aqueous equilibrium [LaF4(H2O)3]⁻ ⇌ [LaF4(OH)(H2O)]²⁻ + H2O + H⁺
functional: PBE0-D3(BJ)/SMD//B3LYP-D4 with 12 explicit outer waters
remark: the same calculation in ωB97M-V/SMD missed its lab check; the method's mean absolute error on like measurements is 2.2 log units
−log₁₀ Ka (T = 25 °C): 14.6

aqueous equilibrium [Zn(C6H5O7)(H2O)3]⁻ ⇌ [Zn(C6H5O7)(OH)(H2O)]²⁻ + H2O + H⁺, ligand, in any protonation state: citrate
functional: ωB97M-V/SMD//B3LYP-D4 with no outer waters and a literature proton hydration energy
remark: this method missed its lab check; the method's mean absolute error on like measurements is 4.1 log units
−log₁₀ Ka (T = 25 °C): 9.2
standard Gibbs free energy change for the reaction at 25 °C: 52.7 kJ mol⁻¹

ionization equilibrium [VO2F(OH)]⁻ ⇌ H⁺ + [VO3F]²⁻ in water
functional: PBE0-D3(BJ)/SMD//B3LYP-D4 with 12 explicit outer waters
remark: the same calculation in ωB97M-V/SMD missed its lab check; the method's mean absolute error on like measurements is 2.2 log units
−log₁₀ Ka (T = 25 °C): 6.1

reaction [Ru(SO4)(H2O)5]⁺(aq) ⇌ [Ru(SO4)(OH)(H2O)4](aq) + H⁺(aq), ligand, in any protonation state: sulfate
functional: r²SCAN-D4/SMD//B3LYP-D4 with 12 explicit outer waters
remark: the same calculation in ωB97M-V/SMD missed its lab check; the method's mean absolute error on like measurements is 2.6 log units; a structure keeps a stray imaginary mode
−log₁₀ Ka (T = 25 °C): 1.6

deprotonation of [Al(C6H5O2)(H2O)4]²⁺ in water to give [Al(C6H4O2)(H2O)4]⁺ and H⁺, ligand, in any protonation state: catecholate
functional: DLPNO-CCSD(T)/CBS//B3LYP-D4 plus ωB97M-V/SMD solvation with no outer waters and a literature proton hydration energy
remark: the same calculation in ωB97M-V/SMD missed its lab check; the method's mean absolute error on like measurements is 4.4 log units
−log₁₀ Ka (T = 25 °C): -2.5

solution-phase equilibrium [Fe(OH)(H2O)5]⁺ ⇄ [Fe(OH)2(H2O)3] + H⁺ + H2O (solvent: water)
functional: ωB97M-V/SMD//B3LYP-D4 with no outer waters and a literature proton hydration energy
remark: this method missed its lab check; the method's mean absolute error on like measurements is 4.1 log units
−log₁₀ Ka (T = 25 °C): 9.3
standard Gibbs free energy change for the reaction at 25 °C: 53.0 kJ mol⁻¹

dissociation of CH2N4 into H⁺ and CHN4⁻ in aqueous solution, ligand, in any protonation state: tetrazolate
functional: LC-ωPBE-D3(BJ)/SMD//B3LYP-D4 with no outer waters and a literature proton hydration energy
remark: the same calculation in ωB97M-V/SMD missed its lab check; the method's mean absolute error on like measurements is 3.8 log units
−log₁₀ Ka (T = 25 °C): 9.5

aqueous-phase deprotonation reaction C6H14NO4⁺ → C6H13NO4 + H⁺, ligand, in any protonation state: bicinate
functional: PBE0-D3(BJ)/SMD//B3LYP-D4 with no outer waters and a literature proton hydration energy
remark: the same calculation in ωB97M-V/SMD missed its lab check; the method's mean absolute error on like measurements is 3.8 log units
−log₁₀ Ka (T = 25 °C): 1.3

reaction [Fe(NH3)(H2O)5]²⁺ ⇌ [Fe(NH3)(OH)(H2O)3]⁺ + H2O + H⁺ in aqueous solution
functional: r²SCAN-D4/SMD//B3LYP-D4 with 12 explicit outer waters
remark: the same calculation in ωB97M-V/SMD missed its lab check; the method's mean absolute error on like measurements is 2.6 log units
−log₁₀ Ka (T = 25 °C): 5.6

dissociation of CH3N5 into H⁺ and CH2N5⁻ in aqueous solution, ligand, in any protonation state: 5-aminotetrazolate
functional: ωB97M-V/C-PCM//B3LYP-D4 with no outer waters and a literature proton hydration energy
remark: the same calculation in ωB97M-V/SMD missed its lab check
−log₁₀ Ka (T = 25 °C): 7.2

reaction [Ce(SO4)(H2O)7]⁺(aq) ⇌ [Ce(SO4)(OH)(H2O)6](aq) + H⁺(aq), ligand, in any protonation state: sulfate
functional: ωB97M-V/SMD//B3LYP-D4 with 12 explicit outer waters
remark: this method missed its lab check; the method's mean absolute error on like measurements is 1.6 log units
−log₁₀ Ka (T = 25 °C): 10.4
standard Gibbs free energy change for the reaction at 25 °C: 59.1 kJ mol⁻¹

aqueous-phase reaction GeCl(OH)3 + H2O → GeCl(OH)4⁻ + H⁺
functional: ωB97M-V/SMD//B3LYP-D4 with no outer waters and a literature proton hydration energy
remark: this method missed its lab check; the method's mean absolute error on like measurements is 4.1 log units
−log₁₀ Ka (T = 25 °C): 2.8
standard Gibbs free energy change for the reaction at 25 °C: 15.9 kJ mol⁻¹